| Compound | Symmetry | Method | Formation energy [eV per atom] |
|---|---|---|---|
| RbKNb2O6 | P4/mmm | r2SCAN meta-GGA | -2.69 |
| rhombohedral HfV4O12 | R-3 | r2SCAN meta-GGA | -2.71 |